amorphous HfO2 with 6.7 OH per nm², C atom (in CH3; bonded to 3 H, and to O of the surface) of reacted CH2 (turned into CH3 (with H from the slab, on O)), coverage 0.84 per nm²
functional: r²SCAN on r²SCAN+rVV10 geometries
remark: one small patch, and a learned potential made the glass; other products may be lower
Bader effective charge of carbon in the ground state: 0.53 e
QTAIM charge of C in the presence of the core hole, including the hole's charge: -0.59 e
number of electrons gained by the adsorbate on core-hole formation from Bader analysis, which overestimates the charge transfer: 0.63

cubic yttria (space group Ia-3), point defect P_Y, Wyckoff position 24d, 6 O neighbors, mean distance 2.28 Å, chemical potentials referenced to the elemental phases (Δμ_i = 0)
functional: rev-vdW-DF2 with HSE06 band edges
remark: not checked against measurements
defect formation energy at mid-gap: 5.56 eV
favored charge state for the Fermi level at the gap center: 2 e

reaction Al(CH3CH(CH2)CH3)3(g) + RuO4(g) → RuAl(s) + 3/2 CH3CH(CH3)CH3(g) + 3/2 CH3C(CH2)CH3(g) + 2 O2(g)
functional: CCSD(T) with measured sublimation enthalpies and rev-vdW-DF2's formation energy of the solid
reaction enthalpy at 298 K: 0.96 eV

Al3N4Y (space group Cm), point defect Ni_i, chemically ordered alloy
functional: DD-RSH-CAM
nearest-neighbour Ni–N distance, charge state +2: 2.07 Å
nearest-neighbour Ni–N distance, charge state +1: 2.03 Å
nearest-neighbour Ni–N distance, charge state 0: 1.90 Å

otherwise H-covered Si(001)-2×1, band of the Si-H stretch of SiH2 bonded to C and Ge (2 modes per cell) at the reacting site after the step SiH3CH3(g) → SiH2CH3* + H* (at the two atoms of one dimer (bare Ge and bare Ge)), 2.4 nm² cell
functional: PBEsol
remark: not checked against measurements; the product may have lower forms
I_IR per cell (E ⊥ surface): 24 km/mol

C solute at the fcc Rh Σ5 (001) twist grain boundary, solute coverage of one atom per 0.72 nm²
functional: r²SCAN
remark: this method missed its lab check
impurity segregation energy at the preferred site with respect to an interstitial position in bulk Rh (negative = exothermic): -0.58 eV

InGaZnO4 with an amorphous structure, O atom (bonded to 2 In, 1 Ga and 1 Zn; 2.77 Å from the defect) at an O vacancy holding one H (charge +1; as H on metal; the missing O was bonded to 3 In; nearest metals In at 2.0 Å, In at 2.1 Å, In at 2.3 Å, Zn at 3.1 Å and In at 3.1 Å)
functional: HSE06 on r²SCAN geometries
remark: such values missed their lab check; a learned potential made the glass
C_Q (e²qQ/h) of ¹⁷O: -2.30 MHz

monoclinic gallium(III) oxide, point defect C_O, defect charge 0, O site with CN = 3, host d(O–Ga) = 1.84–1.94 Å
functional: r²SCAN
atoms-in-molecules (AIM) charge of one gallium atom 3.1 Å from the defect's center: 1.97 e
mean Bader charge per atom for 4 O atoms lying 3.1 Å from the defect center: -1.30 e

lithium tantalate (LiTaO3) (space group R3c), LiNbO3-type structure, in hydrostatic tension
functional: HSE06 on r²SCAN geometries
remark: not checked against measurements
estimated theoretical hydrostatic tensile strength σ_th (stress at the r2SCAN peak strain): 9.01 GPa

wurtzite ZnO (10-10) slab model (space group P63mc, 6 cation layers, no substrate), both in-plane lattice parameters strained by +2%, bare faces
functional: r²SCAN+rVV10
remark: not checked against measurements
average bond distance in metal layer 1 counting inward from the surface (mean of top and bottom): 1.932 Å
average bond distance in metal layer 2 counting inward from the surface (mean of top and bottom): 1.980 Å
average bond distance in metal layer 3 counting inward from the surface (mean of top and bottom): 1.980 Å

tetragonal (P42/nmc) Hf0.5Zr0.5O2 doped with Si on 3.12% of the cation sites, plus uncompensated vacancies on 1.56% of the O sites, σ = 0, single SQS configuration, Zr16Hf15SiO63
functional: r²SCAN+rVV10
effective number of nearest neighbors of Si: 4.0
average bond distance of Si to its bonded neighbors: 1.674 Å
effective number of nearest neighbors of Hf: 6.5
average bond distance of Hf to its bonded neighbors: 2.132 Å
effective number of nearest neighbors of Zr: 6.5
average bond distance of Zr to its bonded neighbors: 2.152 Å

amorphous In-Ga-Zn oxide (In:Ga:Zn = 5:1:3), In atom (bonded to 5 O; to 6 O without the defect; 2.51 Å from the defect) at an O vacancy holding one H (charge +1; as H on metal; the missing O was bonded to 3 In and 1 Zn; nearest metals In at 2.0 Å, In at 2.4 Å, In at 2.5 Å, Zn at 2.9 Å and In at 3.4 Å)
functional: LAK on r²SCAN geometries
remark: such values missed their lab check, which had only other elements; a learned potential made the glass; the structure isn't a minimum in HSE06
¹¹⁵In C_Q: -95 MHz

Ru growth on Ru(0001) by thermal ALD with sequential pulses of Ru(DMPD)(EtCp) (DER) and O3, doses: 10 Pa for 2 s then 100 Pa for 10 s, with 5 s purges, dmpd: 2,4-dimethylpentadienyl
functional: a mean-field microkinetic model on r²SCAN+rVV10//rev-vdW-DF2 (worse than guessing on published processes)
remark: this model missed its lab check; the model has no sink for the precursor's carbon, so any that stays limits growth; no sign that the precursor is stable
top of the ALD temperature window over a 50 to 400 °C sweep: 400 °C

adsorbed IrF6 on Ir(211)
functional: r²SCAN+rVV10//rev-vdW-DF2
remark: the same calculation in rev-vdW-DF2 missed its lab check; some starts fell apart, so it may be short-lived
ΔE_ads (negative for stable adsorption): -3.47 eV
formation energy relative to Ir(s), HF(g) and H2(g): 2.43 eV

the Au vacancy on Al/Au-terminated P21/m AuAl(10-1), ideal cut, lowest-energy termination, cell with β = 92°
functional: PBEsol
remark: not checked against measurements; this ideal face wouldn't be stable in equilibrium
effective formation energy at 300 °C relative to the stoichiometric bulk crystal: 0.52 eV

gaseous TeCl3⁺, cation of: tellurium trichloride
functional: ωB97M-V//ωB97X-D3(BJ)
ground-state multiplicity: 1

CH3CH2CHC* → CH3CHCHC* + H* on Ni(111)
functional: r²SCAN+rVV10//rev-vdW-DF2
remark: the same calculation in rev-vdW-DF2 missed its lab check
E_a from the adsorbed reactant: 0.84 eV

the aqueous cleavage of the Si-N bond of SiH2(NH2)-NHSiH3 (a cluster model of hydrogen-rich nitride or polysilazane) by OH⁻, 3 further explicit waters, etchant at 1 mol/L, associative path
functional: ωB97M-V/SMD//B3LYP-D4
remark: this method missed its lab check
ΔG(separated reactants → reactant complex) at 25 °C: 33.0 kJ/mol
first transition-state free energy with respect to infinitely separated reactants (silicon–oxygen bond formation and hydrogen transfer, 25 °C): 49.5 kJ/mol
ΔG(separated reactants → intermediate adduct) at 25 °C: 11.2 kJ/mol
Gibbs free energy of TS2 (Si–N bond cleavage with 2 H transfers) relative to the separated reactants at 25 °C: 48.8 kJ/mol
ΔG of the product complex vs. separated reactants (25 °C): -26.5 kJ/mol

Al-for-Ti substitution in a monoclinic ZrO2(010) stack with TiN(001) electrodes on both sides and 5.5 extra O per nm², interface 1, 1.0 Å from the electrode's outermost plane, site bonded to 5 N and 1 O, 9.2×10¹³ /cm²
functional: PBEsol
remark: one site in one model; the defect moves or rebonds away from this site; only its sign was checked against measurements
electron barrier shift (positive for an increase in effective work function): -0.05 eV

uncovered (110) face of molybdenum, Si atom (in C5H15N2Si; bonded to 2 N and C, and to 2 Mo of the surface) of reacted SiMe2(NMe2)2 (split into C5H15N2Si (on Mo) and CH3 (on Mo)), coverage = 0.89/nm2
functional: r²SCAN ΔSCF on r²SCAN+rVV10 geometries
remark: not checked against measurements; other products may be lower
core-level Si 2p3/2 binding-energy shift (relative to Si bonded to 2 N and 2 C in gaseous SiMe2(NMe2)2, after adding the adsorbate-free surface's work function): -1.00 eV
initial-state part of the Si 2p3/2 shift (relative to Si bonded to 2 N and 2 C in gaseous SiMe2(NMe2)2, after adding the adsorbate-free surface's work function): 1.64 eV
final-state (screening) part of the Si 2p3/2 shift (relative to Si bonded to 2 N and 2 C in gaseous SiMe2(NMe2)2, after adding the adsorbate-free surface's work function): -2.64 eV

CH2OH(ads) → HCHO(ads) + H(ads) on Si-terminated PtSi(011) (axes b < a < c)
functional: harmonic transition-state theory on rev-vdW-DF2
remark: this method missed its lab check on barriers
log10(k_1/s⁻¹), forward step, T = 200 °C: 4.4
log10(k_1/s⁻¹), forward step, T = 300 °C: 5.6
log10(k_1/s⁻¹), forward step, T = 400 °C: 6.5
log10 of the reverse rate coefficient in s⁻¹ per surface site at 300 °C, for unit coverages of the reacting species: -1.4

bixbyite indium(III) oxide (space group Ia-3), V_In–H_i center, charge -1, spin 1/2, on the In site with 6 O at a mean 2.19 Å, about C1 symmetry, nucleus: O with 3 In at 2.18 to 2.29 Å, with the most spin
functional: r²SCAN on HSE06 geometries
remark: this charge is never the stable one; in a test radical the isotropic part was over 25% off the all-electron value
¹⁷O A_iso: -96.4 MHz
¹⁷O dipolar hyperfine coupling T (A∥ = a_iso + 2T): -119 MHz

brookite TiO2 with 2 substitutional Y_Ti and 1 V_O in 8 formula units, most stable of the configurations tested, unstressed
functional: HSE06 on r²SCAN+rVV10 geometries
remark: the same calculation in r2SCAN+rVV10 missed its lab check; the brookite cell is partly reconstructed; these methods wrongly put other TiO2 phases below rutile; the brookite cell's phonons weren't tested
ΔE_tot w.r.t. the rutile-type phase: -129.2 meV per formula unit

non-crystalline In–Ga–Zn oxide with [In]:[Ga]:[Zn] = 1:1:2, O atom (neighbours Zn at 1.88 Å (which has 3 O), Zn at 1.93 Å (5 O), Zn at 1.94 Å (4 O); 3.32 Å from the defect) at an O vacancy (charge 0; the missing O was bonded to 2 In and 2 Zn; nearest metals Zn at 1.7 Å, In at 2.0 Å, In at 2.1 Å, Zn at 2.4 Å and In at 3.2 Å)
functional: r²SCAN
remark: such values missed their lab check; a learned potential made the glass
C_Q (e²qQ/h) of ¹⁷O: 3.87 MHz
EFG tensor asymmetry: 0.38